DFT results

| Formula | Space group | Theory | Remark | Curie Weiss temperature without 4f moments [K] |
|---|---|---|---|---|
| Nd2Fe2Si2C | #12 | r2SCAN meta-GGA | With all its spins parallel, the crystal lies 72 meV per spin above this order in r2SCAN, which is far less than in the model. So its spins don't follow the model, and none of these values can be relied on | -895 |